Computed values

crystal	case	functional	remark	site spin magnetisation (Voronoi-cell integration) [electrons]
ferroelectric orthorhombic HfO$_2$	C$_{\mathrm{O}}$–Y$_{\mathrm{Hf}}$ complex, charge 0, spin 1/2, on the O site with 4 Hf at a mean 2.18 Å, about C1 symmetry, nucleus: Hf with 7 O at 1.99 to 2.26 Å, 4.54 Å from the atom with the most spin	PBEsol on HSE06 geometries	the electron may be partly the host's own	0.005